First-principles data

r2SCAN+rVV10 gives ZnCdTh2As2N2 [P2/m] a formation energy of -1.28 eV per atom.

r²SCAN gives Cu2Ta2Hf2Ge2Si4SeS [P4mm] a formation energy of -0.65 eV per atom.